Computed values

Crystal	Symmetry	Case	Theory	Remark	Overall reaction energy per atom removed [eV]
bulk crystalline CaF2	Fm-3m	etch reaction CaF2(s) + 2 NH3(g) → CaF2(NH3)2(g)	HSE06-D3(BJ)//r2SCAN+rVV10	only r2SCAN+rVV10 has a lab check's verdict	2.74
HfF4(100) with one added HfF4 unit	-	reaction Hf* + 4 F* + 2 HBr(g) → HfF2Br2(g) + 2 HF(g) at the added Hf atom (originally bonded to 6 F), 1.52 nm² cell	HSE06-D3(BJ)//r2SCAN+rVV10	r2SCAN+rVV10 missed its lab check on which materials etch	1.91
fivefold-coordinated site on GaF3(01-12)	-	reaction Ga* + 3 F* + PMe3(g) → Ga vacancy + GaF3(PMe3)(g) at a top Ga atom (originally bonded to 5 F), 2.01 nm² cell	r2SCAN+rVV10	not checked against measurements	2.91
(100) HfF4 surface	-	reaction Hf* + 4 F* + 4 HCl(g) → Hf vacancy + HfCl4(g) + 4 HF(g) at a top Hf atom (originally bonded to 6 F), 1.52 nm² cell	ωB97M-V//r2SCAN+rVV10	r2SCAN+rVV10 missed its lab check on which materials etch	4.44
amorphous Al2O3 with 7.2 F per nm²	-	reaction Al* + 3 F* + 3 Zn(C2H5)2(g) → Al vacancy + Al(C2H5)3(g) + 3 ZnF(C2H5)(g) at a top Al atom (originally bonded to 2 O and 2 F), 1.11 nm² cell	HSE06-D3(BJ)//r2SCAN+rVV10	r2SCAN+rVV10 missed its lab check on which materials etch; one patch of a glass that a learned potential made; the surface is metastable, as it has a lower form	5.43
bulk LaF3	P-3c1	etch reaction LaF3(s) + Hhfac(g) → LaF2(hfac)(g) + HF(g)	ωB97M-V//r2SCAN+rVV10	only r2SCAN+rVV10 has a lab check's verdict	4.12
bulk crystalline LiF	Fm-3m	etch reaction LiF(s) + H2(g) → LiH(g) + HF(g)	ωB97M-V//r2SCAN+rVV10	only r2SCAN+rVV10 has a lab check's verdict	4.95
bulk crystalline NiCl2	R-3m	etch reaction NiCl2(s) + CNCH3(g) → NiCl2(CNCH3)(g)	rev-vdW-DF2//r2SCAN+rVV10	only r2SCAN+rVV10 has a lab check's verdict; another spin state is close in energy	0.76